Computed values

r2SCAN+D3(BJ) gives C2N2S3 (Pnma) (pressurized to 8 GPa) a computed band gap of 2.21 eV.
HSEsol gives HfTiS2Se2 (P2/m) a computed smallest direct gap of 0.778 eV.